Calculated properties

1. CaLaPd2As2 [P-3m1]: r2SCAN+D3(BJ) density of states within about 0.2 eV of the Fermi energy 0.259 states/eV per atom
2. cesium calcium tantalum oxide (CsCa2TaO5) [No. 71], in the unit cell of RbCa2TaO5: CAM-B3LYP calculated band gap E_g 8.02 eV